DFT results

Crystal & Symmetry & System & Theory & Remark & Result & experiment \\
\hline
GeLi2RaSeTe3 & Cm & - & HSE06 hybrid DFT & - & V/N 31.6 A^3/atom & - \\
Ti2InS & R-3m & Hf substituting for Ti, 1 in 14 & r2SCAN meta-GGA & - & cell parameter a 3.413 Å; cell parameter along the c axis 21.37 Å; avg. dopant–NN distance (3 neighbors) 2.479 Å; ΔV_atom/V_atom 1.015 % & - \\
MgLa2Zn4In3 & C222 & Au substituting for In (4-fold site), 1 in 9 & r2SCAN meta-GGA & - & cell parameter a 6.326 Å; lattice constant b 6.325 Å; cell parameter along the c axis 11.29 Å; avg. dopant–NN distance (4 neighbors) 2.629 Å; ΔV_atom/V_atom -0.851 % & - \\
Mo6NbTa5 & Immm & neutral B in an interstitial position, 24-site supercell, all Δμ = 0 relative to the elemental phases & DFT (PBEsol) & - & E_f 1.38 eV & - \\
InSrZn2 & R3m & - & r2SCAN+SOC & - & V/N 25.1 A^3/atom & - \\
InRh2Si & P4/mmm & Cd dopant on an In site, 1/8 substitution & r2SCAN meta-GGA & - & substitution energy -0.17 eV & - \\
antimony selenide & P21/m & - & r2SCAN+SOC & doubtful: it includes the strain energy of another functional's geometry & enthalpy of formation -0.23 eV per atom & Sb2Se3 (orthorhombic, Pnma): formation enthalpy = -0.2645 eV/atom (298 K) \\
cadmium metastannate & R-3c & - & DFT (PBEsol) & - & enthalpy of formation -1.48 eV per atom & - \\
Ga3PtZr4 & Pmm2 & neutral Ga vacancy (site 2 of 3), 32-site supercell, all Δμ = 0 relative to the elemental phases & PET-OMAD-S (machine-learned potential) & - & E_f 2.58 eV & - \\
NaReF6 & Fm-3m & (001) surface, 8.4 Å film & r2SCAN+D3(BJ)-ATM & - & total magnetic moment per atom 0.25 μB/atom & - \\
CaAgCu4 & F-43m & Na substituting for Ca, 1 in 4 & DFT-LDA & - & average DOS within approximately ±0.4 eV of the Fermi level 0.349 states/eV per atom & - \\
Sr4Mg3Ag & - & (110) film, about 11 Å thick (on the ordered crystal's own axes), with Ba for the outermost Sr & r2SCAN meta-GGA & - & E_vac − E_F 2.51 eV & - \\